DFT results

DD-PBE0 gives O-site vacancy in a low-density amorphous InGaZnO4 model (4.75 g/cm³) (mean over sites) (remark: a learned potential made the glass; not checked against measurements) a transition level (2+/0) below Ec of 1.05 eV, an Ec − E(+2/0), both charge states taken after any downhill hop of 0.91 eV and an ε(+2/0) below the CBM, with both charge states at the same site of 1.13 eV.